[DFT (PBE)] VSnO₄ (space group I4₁md): net magnetization = 0.2 μB per atom
[r2SCAN meta-GGA] VRh₂Sn(100) surface (space group I4/mmm), 8.0 Å film: net magnetization = 0.4 μB per atom
[HSEsol] BaLaFe₂O₆ (space group Fm3̄m): net magnetization = 0.9 μB per atom
[DFT (PBEsol)] KTiPBr (space group R3m), (11-20) surface, 3.8 Å film: net magnetization = 0.2 μB per atom
[rev-vdW-DF2] VSe₂ (space group P3̄m1), sheet, 2 layers (remark: not the ground state): net magnetization = 0.1 μB per atom
[HSEsol] CrNbS4, sheet: net magnetization = 0.5 μB per atom
[DFT (PBEsol)] Fe₃Ga, (110) film, about 8 Å thick: net magnetization = 1.7 μB per atom
[PW91] L10 NiFe(101) surface, 10.1 Å film: net magnetization = 1.7 μB per atom
[DFT (PBE)] FeSbO₄(110) surface (space group I4₁md), 9.4 Å film: net magnetization = 0.5 μB per atom
[LAK] Sr2ZrRuO6 (space group I4/m): net magnetization = 0.2 μB per atom
[DFT (PBE)] HfVS₄ (space group P2/m): net magnetization = 0.2 μB per atom
[DFT (PBEsol)] Sm₃InN (space group Pm3̄m): net magnetization = 3.5 μB per atom